DFT results

crystal; symmetry; case; method; remark; result
B-decorated Σ3(112)/[1-10] STGB in fcc-Ir; -; interstitial solute, areal density 5.52 nm⁻²; r2SCAN + Landauer transport; "this method missed its lab check on pure metals' clean boundaries; may not be converged"; "change in specific resistance relative to the clean grain boundary -0.050 fΩ m²; specific resistance 0.525 fΩ m²; mean electron reflectance 51.2 %; Landauer conductance per unit area 0.9750 ×10¹⁵ S/m²"
gas-phase dissociative electron attachment e⁻ + SiF3(NEt2) → SiF2(NEt2)⁻ + F; -; -; r2SCAN-D4//ωB97X-D3(BJ); not checked against measurements; thermochemical threshold E_th(0 K) 5.24 eV
Al0.75Sc0.25N, layered hexagonal, buckling suppressed by constraint, cation-site dopants Zn (8.33%) and Si (8.33%); -; zero stress, one Al28Sc12Si4Zn4N48 special quasirandom structure (SQS); r2SCAN+rVV10; -; "effective coordination number (ECN) of Al 4.5; average first-shell bond length of Al 1.959 Å; effective coordination number (ECN) of Si 4.2; average first-shell bond length of Si 1.830 Å; effective coordination number (ECN) of Sc 4.8; average first-shell bond length of Sc 2.107 Å"
the gas-phase ion-pair formation e⁻ + CoHCl → CoCl⁺ + H⁻ + e⁻; -; -; ωB97M-V//ωB97X-D3(BJ); not checked against measurements; thermochemical threshold E_th(0 K) 10.58 eV
single Co atom on freestanding pristine monolayer TaS2 in the 1H phase; -; -; RPBE on rev-vdW-DF2 geometries; "not checked against measurements; assumes that the spin changes freely"; E_b for penetration through the sheet, from the landing site 2.38 eV
reaction PCl2(SH)(g) + e⁻ → PCl(SH)⁺(g) + Cl⁻(g) + e⁻; -; -; PBE0-D3(BJ)//ωB97X-D3(BJ); not checked against measurements; thermochemical threshold E_th(0 K) 7.70 eV
CO adsorbed on Ru(0001); -; -; optB88-vdW//rev-vdW-DF2; the same calculation in rev-vdW-DF2 missed its lab check on binding energies; "Gibbs adsorption energy within the harmonic approximation at 200 °C and 10 Pa -0.85 eV; Gibbs adsorption energy within the harmonic approximation at 300 °C and 10 Pa -0.62 eV; Gibbs adsorption energy within the harmonic approximation at 400 °C and 10 Pa -0.40 eV"
LuCuSn; #186; crystal structure from r2SCAN; r2SCAN + Boltzmann transport with a constant relaxation time; "this method missed its lab check on Hall coefficients for a constant mean free path; the mean Hall coefficient's sign depends on the scattering that is assumed; so anisotropic that a polycrystal's value can lie far from the mean"; "low-field Hall coefficient R_0 for H ∥ a at T = 295 K 16.3 ×10⁻¹⁰ m³/C; R_H (ordinary, B → 0, B ∥ c, T = 295 K, negative if electron-like) 27.2 ×10⁻¹⁰ m³/C; ordinary Hall coefficient R_0 in the weak-field limit at 295 K, averaged over directions (negative for electron-like carriers) 19.9 ×10⁻¹⁰ m³/C"